{"formula": "CCC dissociation into C2 and atomic C on the Al-terminated (001) surface of θ-CuAl2", "xc": "rev-vdW-DF2", "remark": "not checked against measurements; the surface itself rearranges", "reaction energy for separately adsorbed reactants and products [eV]": 0.06}